Calculated properties

[PBEsol] TiSi2 (Fddd), randomly placed Ag atoms on Ti sites, 6.2 per 100 lattice sites, or 19% of the Ti sites: density = 4.53 g/cc, volume change relative to the perfect crystal with the same number of lattice sites (uncertainty at least 0.5 percentage points) = 2.2 %